Computed values

Compound	Symmetry	Case	Functional	Remark	Result
SiH$_4$_ads + F_ads → SiH$_3$_ads + HF_ads on the Si-terminated tetragonal MoSi$_2$(112) surface pre-covered by 9.7 fluorine atoms per square nanometre	-	1.24 nm² cell	rev-vdW-DF2	the surface itself rearranges; the layer rearranges into a higher form than its reference, and a lower one may exist; may include a further rebuilding of the surface	transition-state Si–H bond length for the bond being broken 1.98 angstrom; length of the forming H-F bond in the transition state 1.16 angstrom; modulus of the imaginary harmonic frequency of the transition structure on a rigid slab 768 cm^-1; Q$_{ads}$^TS (Bader, net) -0.21 e; ΔZPE‡ (forward) -0.10 eV
2H-AlN	-	(Be$_{Al}$ + Ga$_{Al}$) complex, charge -1, atom: Ga with 4 N at 1.93 to 1.97 Å, part of the defect	PBEsol ΔSCF on r2SCAN geometries	such values missed their lab check, which had only other elements	Ga 2p core-level shift with respect to Ga_Al in the 0 charge state -0.57 eV
wurtzite BeO	P63mc	interstitial H, net spin 0 μB at charge +1 and 1 μB at charge 0, in a metastable form at charge 0	HISS	one charge is never the lowest (negative U)	configuration coordinate displacement ΔQ for the +1/0 transition 2.00 amu^½ Å; maximum displacement of any atom between the q = +1 and q = 0 geometries 0.40 angstrom
amorphous Ga2O3	-	O atom (neighbours Ga at 1.83 Å (which has 5 O), Ga at 1.92 Å (5 O), Ga at 1.96 Å (5 O); 2.17 Å from the defect) at an O vacancy holding one H (charge +1; as H on metal; the missing O was bonded to 3 Ga; nearest metals Ga at 1.6 Å, Ga at 2.8 Å, Ga at 3.0 Å, Ga at 3.1 Å and Ga at 3.3 Å)	HSE06 ΔSCF on r2SCAN geometries	not checked against measurements; a learned potential made the glass; without the cell's charged background, about 0.2 eV higher per unit of positive charge	oxygen 1s core-level binding energy minus its mean value in the film without defects 0.54 eV
amorphous In-Ga oxide (In:Ga = 3:1)	-	O atom (bonded to 4 In; to 3 In without the defect; 3.54 Å from the defect) at an O vacancy with one H 3.6 Å away (charge -1; as H on metal; the missing O was bonded to 3 In and 1 Ga; the metals nearest to the vacant site are Ga at 1.3 Å, In at 1.7 Å, In at 2.6 Å, In at 2.6 Å and In at 3.7 Å)	r2SCAN	not checked against measurements; a learned potential made the glass; metals trap two of the electrons, and in HSE06 such forms are almost never as stable as charge +1; without the cell's charged background, about 0.2 eV higher per unit of positive charge; with the core hole its sign may differ	initial-state O 1s core-level shift (CLS) from the mean O binding energy in the defect-free film 0.15 eV; O 1s binding energy shift in the initial-state approximation, relative to the same atom without the defect 0.18 eV
HfSiO4	I41/amd	Fe on Hf's site, charge 0, spin 3, about C1 symmetry, nucleus: O with 1 Si at 1.63 Å, 1 Fe at 2.11 Å and 1 Hf at 2.26 Å, 2.11 Å from the atom with the most spin	DD-PBE0 on HSE06 geometries	the ground state is unsure; the sign means little, as η is near 1	quadrupolar coupling constant χ of oxygen-17 3.34 MHz
monoclinic O$_2$Zr	-	point defect Ir$_{Zr}$, charge 0, spin 1/2, about C1 symmetry, nucleus: O with 1 Ir at 2.07 Å and 3 Zr at 2.19 to 2.32 Å, 2.07 Å from the atom with the most spin	r2SCAN on HSE06 geometries	-	quadrupolar coupling constant χ of oxygen-17 -4.22 MHz; N↑ − N↓ in the atom's Voronoi cell 0.052 electrons
third transition state (TS3) on the pathway in which HF$_2$⁻ attacks Si(OH)$_2$F-OSiH$_3$ (a cluster representing SiO$_2$) in water and cleaves its Si–O bond	-	6 further explicit waters, etchant at 1 mol/L, associative path; at this point: Si-O breaks	B3LYP-D4/C-PCM	-	silicon–oxygen separation along the bond to the leaving group 2.215 angstrom; imaginary frequency magnitude 150 cm^-1
the aqueous cleavage of the Ge-Ge bond of Ge(GeH3)(OH)2-GeH3 (a cluster model of germanium) by F⁻	-	6 further explicit waters, etchant at 1 mol/L, associative path	r2SCAN-D4/SMD//B3LYP-D4	this method missed its lab check	ΔG of the product complex vs. separated reactants (25 °C) 29.2 kJ mol⁻¹
rutile O$_2$Ti	-	point defect Pd$_{Ti}$, charge +1, spin 1/2, about C1 symmetry, nucleus: O with 1 Pd at 1.94 Å and 2 Ti at 2.16 to 2.19 Å, with the most spin	r2SCAN on HSE06 geometries	a lower, rearranged state exists; in a test radical the isotropic part was over 25% off the all-electron value	¹⁷O hyperfine coupling (A$_{xx}$ + A$_{yy}$ + A$_{zz}$)/3 -75.4 MHz; ¹⁷O anisotropic HFCC A$_{aniso}$ (A∥ = A$_{iso}$ + 2A_aniso) -94.6 MHz
AlSb	F-43m	Sb on Al's site at the intrinsic stacking fault on (111), charge 0, relative to its site in the bulk	HSE06 on r2SCAN geometries (VASP)	not checked against measurements	E$_{site}$ at d = 0.5 Å from the fault center (cation-face side, hexagonal layer) -0.174 eV; E$_{site}$ (hexagonal stacking, 3.1 Å from the fault midplane toward the anion face) -0.038 eV
amorphous In-Zn-O with In:Zn = 1:1	-	In atom (bonded to 5 O at 2.04 to 2.32 Å), defect-free, quenched sample 5	HSE06 on r2SCAN geometries	such values missed their lab check, which had only other elements; a learned potential made the glass	¹¹⁵In nuclear quadrupole coupling constant (C_Q) -289 MHz
α-cristobalite SiO$_2$(101) surface with 4.9 single silanol groups per nm²	-	band of the Si-O stretch of O bonded to Si and Zr (one mode per cell) at the reacting site before the step Zr-O-H* + Hf(NMe2)4 → Zr-O-Hf(NMe2)3* + HNMe2 (earlier: ZrCl4 binds at O-H and loses Cl as HCl, then H2O replaces the grafted group's Cl with OH, releasing HCl (three times)), 1.6 nm² cell	PBEsol	not checked against measurements; rough, from few k-points	I$_{IR}$ per cell (in-plane, x + y) 140 km/mol
zincblende GaP	F-43m	P vacancy, charge +1	HSE06 (partly with r2SCAN force constants) + T-matrix	not checked against measurements; the defect's scattering is probably a little low; a charged defect's resonance can depend on the cell's size; a lower structure may have been missed; this charge state may not be the stable one; rough, as an atom is too loosely held to be harmonic	first (lowest) phonon-scattering resonance frequency, from phase shifts, whether sharp or broad 1.2 THz
O vacancy in the near-interface region of amorphous SiO$_2$ on a single MoS$_2$ layer	-	4.5 Å into the amorphous SiO2 from interface 1, total charge 0, reaction: Si-Si + H2O → Si-OH + H-Si	HISS	one path at one site in one model; may include a change elsewhere in the stack; not checked against measurements	relative energy of the transition state (zero: separated neutral site and H$_2$O gas molecule) 2.06 eV
1L InS (GaSe type) on polar 1L Ga$_2$Se$_3$ (α-In$_2$Se$_3$ type)	-	1×1 on 1×1 cells, the polar layer strained to fit, the polar layer's dipole away from GaSe-type InS, which lies on its sixfold side	rev-vdW-DF2 with spin-orbit coupling	not checked against measurements	valence band maximum with respect to the top-side vacuum level, at 0.22 of the Γ→K distance -6.232 eV; wavefunction weight on layer 1 from the bottom at the valence band edge E$_v$ 58 %; wavefunction weight on layer 2 from the bottom at the valence band edge E$_v$ 42 %; Γ-valley conduction band edge E$_c$ relative to the vacuum level on the upper side -5.451 eV; proportion of the conduction-band-edge state localised in layer 1 from the bottom 84 %; proportion of the conduction-band-edge state localised in layer 2 from the bottom 16 %
tetragonal (P42/nmc) ZrO2 with Er on 6.25% of the cation sites and compensating vacancies on 1.56% of the O sites	-	clamped to the polar phase's (111) plane at 0% biaxial strain, in its own lowest orientation, one quasi-random Zr30Er2O63 cell	r2SCAN+rVV10	this method missed its lab check	film energy relative to the polar orthorhombic phase (Pca2_1) film 0.0 meV per formula unit
O vacancy in the near-interface region of amorphous HfO$_2$ on a single MoS$_2$ layer	-	4.3 Å into the amorphous HfO2 from interface 2, at a site bonded to 4 Hf	HSE06+D3(BJ)	one site in one model; one charge is only metastable; includes a wider rearrangement of the stack; not converged with the cell's size; a lower structure may be missing; this method missed its lab check; includes rebonding	frozen-geometry +1 → +2 transition level above the valence-band top of monolayer MoS$_2$ 1.63 eV; Franck-Condon relaxation energy in charge state +2 after the vertical transition from +1 1.80 eV; configuration coordinate displacement ΔQ for the +2/+1 transition 25.8 amu^½ Å
α-GaN	-	(Mn$_{Ga}$ + Si$_{Ga}$) complex, charge 0, Cs symmetry, local vibrational mode: the highest of 8, mainly a stretch of N-Si	HSE06 at r2SCAN's lattice	-	harm. freq. 832 cm^-1
polar orthorhombic Hf$_{0.25}$Zr$_{0.75}$O$_2$ with Ti substituting for 3.12% of the cations	-	stress-free, one quasi-random Zr24Hf7TiO64 cell, single domain, axis 1 the long one and 3 along the polarization as counted from fluorite	r2SCAN	not checked against measurements	C11 325 GPa; C22 383 GPa; C33 379 GPa; C23 119 GPa; C13 87 GPa; C12 119 GPa
reaction Al(CH3CH(CH2)CH3)3F* + ZrF3* → Al(CH3CH(CH2)CH3)2F* + Zr(CH3CH(CH2)CH3)F3* on Al-terminated D023-ZrAl3(110)	-	-	r2SCAN+rVV10//rev-vdW-DF2	this method puts whole depositions too far uphill	energy change of the surface reaction, each species adsorbed on its own -1.01 eV
CdTe (F-43m) with Cl on 6.25% of the Te sites (9.0×10²⁰ cm⁻³)	-	periodic array of neutral dopants, at the undoped r2SCAN+rVV10 lattice, no spin-orbit coupling	TASK on r2SCAN geometries	not checked against measurements	Fermi level relative to the conduction band minimum in the rigid-band model of the undoped host with the same number of electrons 1.025 eV; DOS at the Fermi level in the rigid-band approximation (undoped host, same electron density) 5.3e+21 per eV per cm³
diamond-cubic Ge	-	(P$_{Ge}$ + Sb$_{Ge}$) complex, in its lowest form at each charge	r2SCAN	the pair may not be bound	(+2/0) defect level above the top of the valence band 0.21 eV; pressure coefficient of the energy separation from the VBM up to the (+2/0) level -6 meV/GPa; pressure derivative of the (+2/0) level depth below the conduction-band minimum 53 meV/GPa
Ru(0001) with 1 ML of H in fcc sites	-	N atom (in C10H31N5Ta, which has no bond to the surface; bonded to 2 C and Ta; N-C 1.44 to 1.45 Å, N-Ta 2.02 Å) of reacted Ta(NMe2)5 (turned into C10H31N5Ta (with H from the slab, with no bond to the surface)), coverage 0.99 per nm²	RPBE ΔSCF on r2SCAN+rVV10 geometries	not checked against measurements; other products may be lower; the hole is probably overscreened in this small cell; a charge-transfer final state, so the main line may lie higher	core-level N 1s binding-energy shift (relative to N bonded to 2 C and Ta in gaseous Ta(NMe2)5, a mean over 5 such atoms, after adding the adsorbate-free surface's work function) 1.37 eV